| Crystal | Space group | Case | Theory | Remark | Computed Eg [eV] |
|---|---|---|---|---|---|
| BaSiF6 | #166 | (11-20) face, slab thickness = 3.6 Å | HSEsol+SOC | - | 8.49 |
| Ru4Ir4Co intermetallic | #139 | (110) face, slab thickness = 11.3 Å | vdW-DF2 | - | 0.00 |
| TaNbMo2 intermetallic | #35 | (010) face, slab thickness = 9.2 Å | HSE | - | 0.00 |
| copper mercury oxide CuHgO2 | #12 | (010) face, slab thickness = 4.5 Å | HSE12 | - | 1.66 |
| Sr2CaAu intermetallic | #62 | (010) face, slab thickness = 15.5 Å | GGA-PBEsol | - | 0.00 |
| Sc3IrGa2Al3 intermetallic | - | (10-10) thin film, ≈12-Å-thick layer with the outermost Ga substituted by In, indices in the ordered crystal's lattice basis | LDA | - | 0.00 |
| La5Ga2 intermetallic | #72 | - | HSE | - | 0.00 |
| TaAs2 | I4/mmm | (101) surface, 9.5 Å film | GGA-PBEsol | - | 0.00 |
| Sr2Pb intermetallic | #62 | - | HSE | - | 0.19 |
| scandium zirconium nitride ScZr4N5 | - | (110) thin film, ≈10-Å-thick layer, film plane {210} in the underlying cubic frame, outermost N exchanged for C | r²SCAN | - | 0.00 |
| Sc2PAs | #166 | - | HISS | - | 0.00 |
| Sc2Zn2Sn | P4/mbm | (100) surface, 10.2 Å film | HSE | - | 0.00 |
| tetragonal scheelite BiVO4 | #88 | (101) face, slab thickness = 9.3 Å | HISS | - | 4.43 |
| AgBi2Se3Cl | #11 | - | HSE | - | 1.01 |
| WPt5 | Cmmm | - | HSE | - | 0.00 |
| NbRhAl2 intermetallic | #65 | - | revTPSS | - | 0.00 |
| HfTe | P-6m2 | (11-20) surface, 5.5 Å film | HSEsol | - | 0.00 |
| CaMnF6 | C2/m | - | r²SCAN+rVV10 | doubtful: it relaxed to a cell whose proportions differ from the given one's by over 8% | 3.50 |
| Ti6SnPb intermetallic | #38 | - | r²SCAN | - | 0.00 |
| cesium rubidium lanthanum oxide CsRbLa2O4 | #187 | (11-20) face, slab thickness = 5.6 Å | HSE | - | 2.23 |
| magnesium manganese fluoride MgMn2F6 | #148 | (0001) face, slab thickness = 5.1 Å | HSE12 | - | 6.17 |
| WMo2Ge4Si2 | #42 | (100) face, slab thickness = 9.2 Å | r²SCAN | - | 0.00 |
| SrMg5In2 intermetallic | #71 | (010) face, slab thickness = 8.7 Å | TM | - | 0.00 |
| Ag2Cu3 intermetallic | #166 | (0001) face, slab thickness = 10.7 Å | HSE | - | 0.00 |
| AgAuPdSn intermetallic | #216 | (110) face, slab thickness = 4.6 Å | HSE | - | 0.00 |
| magnesium gallium arsenide MgGaAs | #5 | (001) face, slab thickness = 22.5 Å | HSE | doubtful: the cells may differ in a second way, such as a distortion that only some of them made, so their differences needn't come from the stated change | 0.63 |
| strontium lanthanum zinc silicide SrLaZn2Si2 | #164 | (11-20) face, slab thickness = 6.3 Å | HISS | - | 0.00 |
| platinum iron oxide PtFeO2 | #166 | (11-20) face, slab thickness = 4.2 Å | GGA-PBEsol | - | 0.00 |
| beryllium magnesium sulfide BeMg3S4 | #121 | - | TPSS | - | 3.60 |
| Rh5Pd intermetallic | #123 | - | r²SCAN+SOC | - | 0.00 |
| strontium lutetium fluoride SrLu2F8 | #12 | - | GGA-PBEsol | - | 6.60 |
| La3Au4Sn2 intermetallic | #12 | (010) face, slab thickness = 7.0 Å | HSE | - | 0.00 |